First-principles data

crystal  space group  functional  specific isochoric heat capacity cv at T = 298 K [J/(g K)]
ordered SnSe0.5S0.5  Pmn2_1  r2SCAN+rVV10  0.275
Ca4P2Te  I-42d  r2SCAN+rVV10  0.468
CuLaSeS  P2_1/c  r²SCAN  0.302
Sr5BaTe6  C2/m  r2SCAN+rVV10  0.219
Rb2NiCl6  Fm-3m  r2SCAN+U+rVV10  0.475
ScAg2YO4  P-3m1  r²SCAN  0.397
ULi3O4  I4/mmm  r2SCAN+U  0.500
C6H8MnN10O2  Aea2  r2SCAN+rVV10  0.920
Al2Cs3F9  P6_3/mmc  r²SCAN  0.467
GePN3  P2_1  r²SCAN  0.504
V2O3  P-1  r2SCAN+U  0.620
orthorhombic cesium lead bromide  -  r2SCAN+rVV10  0.212